## Th<sub>2</sub>Re<sub>3</sub>Mn [P6<sub>3</sub>/mmc, no. 194]
r2SCAN results
shear modulus μ: 34 GPa
elastic modulus: 97 GPa

## ordered Sn<sub>0.5</sub>Ge<sub>2.5</sub>As<sub>2</sub> [C2/m, no. 12]
r2SCAN results
shear modulus μ: 14 GPa
elastic modulus: 36 GPa

## La<sub>3</sub>Tl [Pm-3m, no. 221]
r2SCAN results
shear modulus μ: 22.1 GPa
elastic modulus: 55 GPa

## NiAs-type IrSn
PBE results
shear modulus μ: 54 GPa
elastic modulus: 146 GPa